Calculated properties

the wet-etch step in which H3PO4 in water breaks the Zr-O bond of the ZrO2 cluster model ZrF3-OZr(OH)3 (3 additional explicit water molecules, 1 M etchant, pathway in which the metal first binds the incoming group) was studied in ωB97M-V/SMD//B3LYP-D4 (remark: this method missed its lab check; includes the metal's uptake of water; the metal may hold too few waters; forms with a further bridge, which can be much lower, were left out), where its Eel(TS2, H transfer) − Eel(separated reactants) equals -194.4 kJ/mol and its electronic energy of the third transition state (formation of the Zr–O bond) with respect to the isolated reactants equals -209.8 kJ/mol.
the aqueous-phase oxidation of Al(OH)2(H2O)-SbH2 (a model cluster for AlSb) with H2O2 at the Al-Sb bond (3 extra explicit H2O, [etchant] = 1 M, multistep oxidation pathway) was studied in ωB97M-V/SMD//B3LYP-D4 (remark: this method missed its lab check; includes the metal's uptake of water; the metal may hold too few waters), where its Eel(TS2, H transfer) − Eel(separated reactants) equals -27.7 kJ/mol and its electronic energy of the third transition state relative to the separated reactants (Sb-O forms, Al-Sb breaks, O-O breaks and H transfer) equals -28.4 kJ/mol.